Calculated properties

| Crystal | Symmetry | System | Method | Remark | Result |
|---|---|---|---|---|---|
| CsSbF6 (cesium hexafluoroantimonate) | R-3, No. 148 | H_i defect | r2SCAN with HSE06 band edges | further charges may be stable | ZPL energy for hole capture by the 0 charge state 5.56 eV; Franck–Condon shift for hole capture at charge 0 2.39 eV; average phonon energy for hole capture in charge state 0 53 meV; classical activation barrier to radiationless hole capture at a centre of charge 0 1.05 eV; luminescence peak if a centre of charge 0 captures a hole radiatively 3.17 eV; emission bandwidth at 300 K for hole capture by a center of charge 0 0.95 eV |
| HfN2Zr(0001) surface | R-3m, No. 166 | top layer a half layer of Hf, then N | DFT-r2SCAN | - | mean in-plane tensile surface stress 0.3 N/m |
| B1 hafnium mononitride | - | dilute Pt solute | DFT-r2SCAN | it replaces N; with a chemical potential of -3.23 eV for the replaced atom | dissolution energy from the elemental solute 2.85 eV |
| AgTaO3 | P4/mbm | (201) surface, ending in half a plane of AgO over O | DFT-r2SCAN | - | displacement of surface silver atoms away from the middle of the slab 0.36 Å; displacement of surface oxygen atoms away from the middle of the slab 0.18 Å |
| zircon-type hafnium orthosilicate | - | (H_i–La_Hf) defect complex | DFT-HSE06 | - | ε(2+/+) − E_v 0.20 eV; E_c − ε(2+/+) 7.04 eV; ε(+/0) − E_v 0.27 eV; E_c − ε(+/0) 6.97 eV; ε(0/2−) − E_v 5.03 eV; E_c − ε(0/2−) 2.21 eV |
| La10S19 | P42/n | (100) surface, ending in S over La2S2, from the bulk band edges | DFT-r2SCAN | - | conduction band minimum below the vacuum level 3.52 eV |
| vysotskite (palladium(II) sulfide) | - | N_S defect | r2SCAN with HSE06 band edges | - | number of unpaired electrons in the 0 charge state 1; number of unpaired electrons in the -1 charge state 0.00 |
| BaS2 (barium disulfide) | C2/c, No. 15 | As_S defect, Δμ at the growth limit of lowest defect ΔH_f | r2SCAN+rVV10 with HSE06 band edges | - | charge-state +1 formation energy (E_F at the VB maximum) 1.74 eV; charge-state 0 formation energy (E_F at the VB maximum) 2.33 eV; charge-state -1 formation energy (E_F at the VB maximum) 3.84 eV |
| Se6Sn2Te | C2/m, No. 12 | Va_Se defect, 4i site, fractional coordinates 0.17, 0, 0.09, growth regime where this defect forms most readily | r2SCAN+rVV10 with HSE06 band edges | further charges may be stable | formation energy (E_F = E_g/2) 1.49 eV |
| copper(II) molybdate-III(001) surface | P-1, No. 2 | top layer O, then O and Mo | DFT-r2SCAN | - | local moment on the copper atoms nearest the surface 0.65 μB |
| CdSe2Zn | P-4m2, No. 115 | Va_Se defect | r2SCAN+rVV10 with HSE06 band edges | further charges may be stable | ε(2+/0) − E_v 0.81 eV; E_c − ε(2+/0) 1.03 eV |
| Cu2FeSnS4 | I-42m | (001) surface, ending in half a plane of Cu over 2 S | DFT-r2SCAN | - | depth of empty surface states below the conduction band minimum 0.12 eV; mean in-plane tensile surface stress -0.1 N/m |